First-principles data

SnTe3(100) (space group P4/nmm, tetragonal), 11.0 Å thick film by rev-vdW-DF2 => theoretical bandgap 0.00 eV
AsBiO5Pb (space group P-1, triclinic) by HSE06 => theoretical bandgap 4.29 eV